Simulation summary

AlAs [F-43m], Fe migration by the interstitial mechanism, zinc-blende, charge +1, unpaired electrons: 3 | DFT-HSE06 | migration barrier in all three dimensions: 0.63 eV